## MnFe2Ni (space group P4/mmm)
LDA results
remark: doubtful
lowest optical phonon at the zone centre (negative if imaginary): 171.3 cm⁻¹

## WVSe4, sheet
r2SCAN results
formation energy: -0.67 eV/atom

## rhombohedral NiRu (space group R3̄m), (101̄0) facet, 4.5 Å film
r2SCAN results
work function: 4.73 eV

## trigonal Si₃Ge₂Sn (space group P3m1)
SevenNet-0 (machine-learned potential) results
bulk modulus: 62 GPa